Q: What does r²SCAN+rVV10 give for orthorhombic Cu3Ga2Sb3 (Imm2, No. 44)?
A: The volumetric mass density is 6.73 g cm⁻³, the energy relative to the most stable decomposition products is 262 meV per atom, the E_coh is 3.20 eV/atom and the D(EF) is 0.26 per eV per atom.